DFT results

LaYAl2O6 (space group R32) (+0.5% biaxial strain in the (0001) plane) was studied in PBE, where its a-axis length equals 5.389 Å, its c-axis length equals 12.97 Å, its mass density equals 5.769 g/cm3, its average nearest-neighbor distance equals 2.009 Å, its shortest Y–X distance (X in the first shell) equals 2.297 Å and its longest Y bond length in the first coordination shell equals 2.297 Å. CsSnBrI2 perovskite (space group P4/mmm, No. 123) (-1.5% biaxial strain in the (001) plane) was studied in r2SCAN, where its a-axis length equals 6.169 Å, its c-axis length equals 5.847 Å, its mass density equals 4.367 g/cm3, its average nearest-neighbor distance equals 3.253 Å, its shortest I–X distance (X in the first shell) equals 3.085 Å and its longest I bond length in the first coordination shell equals 3.085 Å. MgMnTe2 (space group Cm, No. 8) (+0.75% uniaxial strain along [001]) was studied in PBEsol, where its a-axis length equals 7.645 Å, its lattice constant b equals 4.483 Å, its c-axis length equals 7.342 Å, its mass density equals 4.414 g/cm3, its average nearest-neighbor distance equals 2.701 Å and its shortest Te–X distance (X in the first shell) equals 2.678 Å. Within PBEsol, AgAu (space group R-3m, No. 166) is found to have an a-axis length of 2.866 Å, a c-axis length of 14.14 Å, a mass density of 15.10 g/cm3 and an average nearest-neighbor distance of 2.866 Å. In experiments on Si3N4 (Fd-3m), a = 7.738 Å (spinel-type high-pressure modification) and the density is 4.012 g/cm³ (γ (cubic spinel), polycrystal). spinel Si3N4 was studied in PBE, where its a-axis length equals 7.788 Å, its mass density equals 3.946 g/cm3, its average nearest-neighbor distance equals 1.816 Å, its shortest Si–X distance (X in the first shell) equals 1.786 Å and its longest Si bond length in the first coordination shell equals 1.891 Å. Within PBE, GaVC2 (space group P3m1, No. 156) (+1% biaxial strain in the (0001) plane) is found to have an a-axis length of 3.339 Å, a c-axis length of 15.77 Å, a mass density of 4.732 g/cm3, an average nearest-neighbor distance of 1.942 Å, a shortest V–X distance (X in the first shell) of 1.795 Å and a longest V bond length in the first coordination shell of 2.024 Å. Within PBE, ZnTiSb2 (space group R3m, No. 160) is found to have an a-axis length of 4.455 Å, a c-axis length of 21.14 Å, a mass density of 4.891 g/cm3 and an average nearest-neighbor distance of 2.665 Å. Within PBE, In6AlAs4Sb3 (space group R3m, No. 160) (-2% biaxial strain in the (0001) plane) is found to have an a-axis length of 4.384 Å, a c-axis length of 77.59 Å, a mass density of 5.327 g/cm3, an average nearest-neighbor distance of 2.685 Å, a shortest As–X distance (X in the first shell) of 2.663 Å and a longest As bond length in the first coordination shell of 2.684 Å. As measured, unstrained SiC (51R(1), R3m) has a = 3.073 Å. As measured, unstrained SiC (51R, R3m) has a density of 3.218 g/cm³ (300 K). 51R-SiC (+2% biaxial strain in the (0001) plane) was studied in PBEsol, where its a-axis length equals 3.140 Å, its c-axis length equals 127.9 Å, its mass density equals 3.110 g/cm3, its average nearest-neighbor distance equals 1.894 Å, its shortest Si–X distance (X in the first shell) equals 1.891 Å and its longest Si bond length in the first coordination shell equals 1.915 Å. KLaTi2O6 (space group P4/mmm, No. 123) (-0.8% biaxial strain in the (001) plane) was studied in PBE, where its a-axis length equals 3.902 Å, its c-axis length equals 7.933 Å, its mass density equals 5.083 g/cm3, its average nearest-neighbor distance equals 2.110 Å, its shortest La–X distance (X in the first shell) equals 2.668 Å and its longest La bond length in the first coordination shell equals 2.759 Å. Tm5Ni6In11 (space group Cmmm, No. 65) was studied in PBE, where its a-axis length equals 14.40 Å, its lattice constant b equals 14.63 Å and its c-axis length equals 4.265 Å. CaMgCuS3 (space group P-6, No. 174) was studied in PBE, where its a-axis length equals 6.327 Å, its c-axis length equals 3.638 Å, its mass density equals 2.951 g/cm3 and its average nearest-neighbor distance equals 2.397 Å. Ir2Co3 (space group Immm, No. 71) (-2.25% biaxial strain in the (001) plane) was studied in PBE, where its a-axis length equals 2.588 Å, its lattice constant b equals 3.567 Å, its c-axis length equals 13.19 Å, its mass density equals 15.31 g/cm3, its average nearest-neighbor distance equals 2.483 Å and its shortest Co–X distance (X in the first shell) equals 2.399 Å. Within PBEsol, HfTiN (space group Cmmm, No. 65) (+2.4% uniaxial strain along [010]) is found to have an a-axis length of 6.923 Å, a lattice constant b of 7.651 Å, a c-axis length of 3.103 Å, a mass density of 9.714 g/cm3, an average nearest-neighbor distance of 2.126 Å and a shortest Ti–X distance (X in the first shell) of 2.072 Å. TaWMo2S8 (space group Imm2, No. 44) was studied in r2SCAN+D3(BJ), where its a-axis length equals 3.210 Å, its lattice constant b equals 24.48 Å, its c-axis length equals 5.566 Å, its mass density equals 6.173 g/cm3, its average nearest-neighbor distance equals 2.411 Å and its shortest Ta–X distance (X in the first shell) equals 2.431 Å. Within PBEsol, HfZrSi2O8 (space group I-4m2, No. 119) (-1.5% biaxial strain in the (110) plane) is found to have an a-axis length of 6.600 Å, a c-axis length of 5.884 Å, a mass density of 5.885 g/cm3, an average nearest-neighbor distance of 1.707 Å, a shortest O–X distance (X in the first shell) of 1.624 Å and a longest O bond length in the first coordination shell of 1.626 Å. Al2PBi (space group R3m, No. 160) was studied in PBE, where its a-axis length equals 4.199 Å, its c-axis length equals 20.78 Å, its mass density equals 4.615 g/cm3, its average nearest-neighbor distance equals 2.490 Å, its shortest P–X distance (X in the first shell) equals 2.388 Å and its longest P bond length in the first coordination shell equals 2.513 Å. CoNiCu (space group P3m1, No. 156) (-2% uniaxial strain along [1-100]) was studied in PBE, where its a-axis length equals 2.472 Å, its c-axis length equals 6.227 Å, its mass density equals 8.995 g/cm3, its average nearest-neighbor distance equals 2.462 Å, its shortest Cu–X distance (X in the first shell) equals 2.472 Å and its longest Cu bond length in the first coordination shell equals 2.571 Å. MgCd2Sn3O6 (space group P4mm, No. 99) was studied in rev-vdW-DF2, where its a-axis length equals 4.052 Å, its c-axis length equals 13.00 Å, its mass density equals 5.455 g/cm3 and its average nearest-neighbor distance equals 2.196 Å. Experiment gives BaZrO3 (Pm-3m) a = 4.19 Å and a density of 6.26 g/cm³ (cubic, theoretical density). Within PBE, cubic perovskite BaZrO3 is found to have an a-axis length of 4.236 Å, a mass density of 6.042 g/cm3, an average nearest-neighbor distance of 2.293 Å, a shortest Zr–X distance (X in the first shell) of 2.118 Å and a longest Zr bond length in the first coordination shell of 2.118 Å. Within PBEsol, CoNi3Ge2Si2 (space group Pm) (+3% uniaxial strain along [010]) is found to have an a-axis length of 5.164 Å, a lattice constant b of 3.376 Å, a c-axis length of 5.684 Å, a mass density of 7.313 g/cm3, an average nearest-neighbor distance of 2.286 Å and a shortest Co–X distance (X in the first shell) of 2.280 Å. TiMo4 (space group R-3m, No. 166) (at 6 GPa) was studied in PBEsol, where its a-axis length equals 2.943 Å, its c-axis length equals 30.70 Å, its mass density equals 9.342 g/cm3, its average nearest-neighbor distance equals 2.637 Å, its shortest Mo–X distance (X in the first shell) equals 2.626 Å and its longest Mo bond length in the first coordination shell equals 2.943 Å. NaAgO (space group R3m) was studied in PBE, where its a-axis length equals 3.837 Å, its c-axis length equals 45.12 Å, its mass density equals 5.087 g/cm3 and its average nearest-neighbor distance equals 2.355 Å. Within PBE, Ga2AlAs3 (space group I-4m2, No. 119) (+2% uniaxial strain along [110]) is found to have an a-axis length of 4.096 Å, a c-axis length of 17.08 Å, a mass density of 4.535 g/cm3, an average nearest-neighbor distance of 2.491 Å, a shortest Al–X distance (X in the first shell) of 2.487 Å and a longest Al bond length in the first coordination shell of 2.487 Å.